Task: estimate the DFT-r2SCAN result for CrIn₄ in Im-3m, no. 229.
Answer: shear modulus G 35 GPa and E 85 GPa

Q: What does r²SCAN+U give for CaMnF₅ in C2/c, no. 15?
A: The shear modulus G is 26 GPa and the E is 71 GPa.